Calculated properties

non-crystalline InGaZnO4, O atom (of a hydroxyl; neighbours Zn at 1.97 Å (which has 4 O), Zn at 2.10 Å (5 O), In at 2.18 Å (6 O); H at 0.993 Å; 0.99 Å from the defect) at interstitial H (charge -1; as a hydroxyl; nearest metals Zn at 2.4 Å, Zn at 2.5 Å, Zn at 2.6 Å, In at 2.6 Å and Ga at 2.8 Å)
functional: HSE06 on r2SCAN geometries
remark: such values missed their lab check; a learned potential made the glass; it may ionize in a larger cell; metals trap two of the electrons, and in HSE06 such forms are almost never as stable as charge +1
quadrupole coupling C_Q of ¹⁷O: -4.47 MHz
field-gradient asymmetry η: 0.28